Computed values

Task: estimate the RPBE//rev-vdW-DF2 result for the reaction Al(dmap)I* → AlI* + dmap* on Al-terminated θ-CuAl2(001) (dmap: 1-dimethylamino-2-propoxide) (remark: this method puts whole depositions too far uphill).
Answer: energy of reaction with all species adsorbed separately 0.47 eV

Task: estimate the r²SCAN+rVV10//rev-vdW-DF2 result for CH_ads + O_ads → OH_ads + C_ads on the (111) surface of iridium (remark: not checked against measurements).
Answer: energy of reaction with all species adsorbed separately 0.66 eV

Task: estimate the RPBE//rev-vdW-DF2 result for the reaction CH3OH* + F* → CH3O* + HF* on Mo(111) (remark: not checked against measurements).
Answer: energy of reaction with all species adsorbed separately 0.62 eV

Q: What does optB88-vdW//rev-vdW-DF2 give for the reaction CHNC(CH3)NC* + O* → CNC(CH3)NC* + OH* on Ru(10-15) (remark: not checked against measurements)?
A: The energy of reaction with all species adsorbed separately is -0.06 eV.